Crystal, System, Method, Remark, ¹⁷O QCC (C_Q) [MHz]
a-InGaZnO4 (cooling rate 270 K/ps), "O atom (bonded to 2 Ga and 2 Zn; 2.99 Å from the defect) at interstitial H (charge -1; as a hydroxyl; nearest metals Ga at 2.2 Å, Ga at 2.3 Å, Ga at 2.6 Å, Zn at 2.7 Å and Ga at 2.8 Å)", LAK on r2SCAN geometries, "such values missed their lab check; a learned potential made the glass; metals trap two of the electrons, and in HSE06 such forms are almost never as stable as charge +1; includes a lasting rearrangement of the glass", -3.31